First-principles data

According to r2SCAN+rVV10//rev-vdW-DF2, Al(N(CH3)2)F on the Al-terminated Al3Ta(110) surface (remark: the same calculation in rev-vdW-DF2 missed its lab check) has a formation energy E_f with respect to solid aluminum and gaseous CH4, NH3, HF and H2 of -1.17 eV.
At the LAK on r2SCAN geometries level, an O atom (bonded to 3 Ga at 1.81 to 1.93 Å) (the lower in coupling of 2 such) in amorphous In-Ga oxide (In:Ga = 1:5) (defect-free, quenched sample 2) (remark: such values missed their lab check; a learned potential made the glass) shows a C_Q (e²qQ/h) of ¹⁷O of 3.64 MHz.